[r2SCAN+U] triclinic Re3CoLa5O16 (No. 2): electrons per atom (filled shells, La 5d) = 1.1, band centre from the valence band top (filled shells, La 5d) = -5.01 eV, electrons per atom (filled shells, La 4f) = 0.2, band centre from the valence band top (filled shells, La 4f) = -3.94 eV, electrons per atom (filled shells, Co 3d) = 7.2, band centre from the valence band top (filled shells, Co 3d) = -4.02 eV